Computed values

Task: estimate the DFT-PBEsol result for the neutral indium vacancy (site 1 of 7) in monoclinic As3In7P4 (Cm) (42-atom cell, from the pure elements) (remark: doubtful).
Answer: E_f 3.74 eV